First-principles data

Crystal & System & Method & Remark & Segregation energy at the most stable site, relative to the most stable site in bulk Al (negative = bound) [eV] \\
\hline
Cu at the Σ5 [001] symmetric tilt grain boundary with (310) boundary plane in fcc Al & areal solute density 0.99 atoms/nm² & DFT-r2SCAN & this method missed its lab check & -0.45 \\